A Mg atom (bonded to 7 C, and to N of the surface) of intact adsorbed MgCp2 on TaN(100) (cubic, clean, distorted) (coverage = 0.65/nm2) was studied in r2SCAN+rVV10 (remark: the thin slab distorts; the surface is metastable, as it has a lower form; partly dissociated, with a bond stretched by over 18%), where its shortest Mg–C bond length equals 2.20 angstrom, its largest bonded Mg–C distance equals 2.39 angstrom, its magnesium–nitrogen bond distance to the surface equals 2.08 angstrom and its z coordinate relative to the highest non-hydrogen atom of the slab without adsorbate equals 1.6 angstrom.